{"compound": "the reaction NiI2* → NiI* + I* on Al/Ni-terminated NiAl(110)", "method": "RPBE//rev-vdW-DF2", "intrinsic activation energy of the surface step, from the adsorbed reactant [eV]": 0.47}
{"compound": "CH3C* dissociation into CH3* and C* on Mo(111)", "method": "rev-vdW-DF2", "remark": "this method missed its lab check", "intrinsic activation energy of the surface step, from the adsorbed reactant [eV]": 1.05}
{"compound": "reaction Mo((CH3)3CN)2(N(CH3)2)2* → Mo((CH3)3CN)2(CH3NCH2)(N(CH3)2)* + H* on Mo/N-terminated β-Mo2N(001)", "method": "rev-vdW-DF2", "remark": "this method missed its lab check; the program warned about an electronic state", "intrinsic activation energy of the surface step, from the adsorbed reactant [eV]": 0.81, "apparent activation barrier, referenced to the gas-phase reactant [eV]": -4.65}
{"compound": "CH3C(CH)(CH3)NH2(ads) → CH3C(CH)CH3(ads) + NH2(ads) on Cu(111)", "method": "r2SCAN+rVV10//rev-vdW-DF2", "remark": "the same calculation in rev-vdW-DF2 missed its lab check", "intrinsic activation energy of the surface step, from the adsorbed reactant [eV]": 1.20}
{"compound": "the reaction C2H5* → C2H4* + H* on Si-terminated ZrSi2(021) (axes c < a < b)", "method": "RPBE//rev-vdW-DF2", "intrinsic activation energy of the surface step, from the adsorbed reactant [eV]": 1.75}
{"compound": "bromine loss from adsorbed MoOBr3 (MoOBr3* → MoOBr2* + Br*) on the Mo/Si-terminated (110) slab of tetragonal MoSi2", "method": "optB88-vdW//rev-vdW-DF2", "remark": "the same calculation in rev-vdW-DF2 missed its lab check", "intrinsic activation energy of the surface step, from the adsorbed reactant [eV]": 0.23}
{"compound": "bond scission of adsorbed CH2CHCHCH2O that gives CH2CHCHCH2* and O* on iridium (211)", "method": "optB88-vdW//rev-vdW-DF2", "remark": "the same calculation in rev-vdW-DF2 missed its lab check", "intrinsic activation energy of the surface step, from the adsorbed reactant [eV]": 1.14}
{"compound": "SiICH3(ads) → CH3(ads) + SiI(ads) on TiSi(210) (Si termination, cell axes b < c < a)", "method": "optB88-vdW//rev-vdW-DF2", "remark": "the same calculation in rev-vdW-DF2 missed its lab check", "intrinsic activation energy of the surface step, from the adsorbed reactant [eV]": 1.19}
{"compound": "CH3C* dissociation into CH3* and C* on W(110)", "method": "RPBE//rev-vdW-DF2", "intrinsic activation energy of the surface step, from the adsorbed reactant [eV]": 1.89}
{"compound": "surface dissociation step Ti(NH3)I4* + * → Ti(NH2)I4* + H* on N/Ti-terminated TiN(100)", "method": "RPBE//rev-vdW-DF2", "intrinsic activation energy of the surface step, from the adsorbed reactant [eV]": 1.64}
{"compound": "the reaction Al(EtCp)Cl2* → Al(EtCp)Cl* + Cl* on Al/Ir-terminated IrAl(110)", "method": "RPBE//rev-vdW-DF2", "intrinsic activation energy of the surface step, from the adsorbed reactant [eV]": 0.40, "apparent activation barrier, referenced to the gas-phase reactant [eV]": -0.72}
{"compound": "reaction TaCp(CO)4* → TaCp(CO)3* + CO* on Al-terminated Al3Ta(110)", "method": "r2SCAN+rVV10//rev-vdW-DF2", "remark": "the same calculation in rev-vdW-DF2 missed its lab check", "intrinsic activation energy of the surface step, from the adsorbed reactant [eV]": 0.28, "apparent activation barrier, referenced to the gas-phase reactant [eV]": -0.65}